DFT results

1. H/Ru(0001) (1 ML, fcc hollow), surface Ru atom (bonded to 4 H and 9 Ru; 0.1 Å above the adsorbate-free surface's top heavy atom) beside adsorbed atomic H, adsorbed at a surface density of 0.99 × 10¹⁴ per cm²: RPBE ΔSCF on r²SCAN+rVV10 geometries Ru 3d5/2 core-level binding energy (CLBE, Fermi-level reference, aligned to one measured peak) 279.99 eV, Ru 3d5/2 chemical shift referenced to the substrate's own Ru 3d5/2 line 0.00 eV